YSc3Ag6 (Amm2) by AM05 (remark: doubtful: it includes the strain energy of another functional's geometry) → energy of mixing from Sc2Ag3 and Y2Ag3 in the I4/mmm structure 10.73 meV/atom